DFT results

low-density amorphous InGaZnO4 (5.53 g/cm³), Ga atom (with a share of the trapped electrons; neighbours O at 1.86, 1.88 and 2.03 Å; nearest metal Zn at 2.42 Å; 1.43 Å from the defect) at an O vacancy (charge 0; the missing O was bonded to 1 Ga and 2 Zn; nearest metals Ga at 1.4 Å, Zn at 1.8 Å, Ga at 2.9 Å, Zn at 3.1 Å and Ga at 3.8 Å) by LAK ΔSCF on r2SCAN geometries (remark: not checked against measurements; a learned potential made the glass) → core-level Ga 2p binding-energy shift (relative to its element's mean in the defect-free film) -0.80 eV